Calculations on a neutral Cd atom on In's site in InP (001) (clean, 2x4 mixed-dimer reconstruction) (periodic surface cell, 2.77 nm²) with rev-vdW-DF2//r2SCAN+rVV10 (remark: r2SCAN+rVV10 missed its lab check) yield a segregation energy from the sixth atomic layer to the top atomic layer, negative if favourable of -0.43 eV, a segregation energy from the sixth atomic layer to the second atomic layer (a fourfold site next to one cation) (negative if favourable) of -0.17 eV, a segregation energy from the sixth atomic layer to the second atomic layer (a fourfold site next to two cations) (negative if favourable) of -0.29 eV, a segregation energy from the sixth atomic layer to the second atomic layer (a threefold site next to one cation) (negative if favourable) of -0.52 eV and an energy change on moving the atom from the sixth to the fourth layer of -0.19 eV. With ωB97M-V//r2SCAN+rVV10, we obtain for a neutral B atom on Al's site in clean AlN (10-10) facet (periodic surface cell, 1.23 nm²) (remark: r2SCAN+rVV10 missed its lab check) a segregation energy from the sixth atomic layer to the top atomic layer, negative if favourable of -2.25 eV, an E_seg (layer 6 → layer 2), negative if favorable of -0.49 eV, an E(layer 3) − E(layer 6) of -0.11 eV and an energy change on moving the atom from the sixth to the fourth layer of -0.11 eV.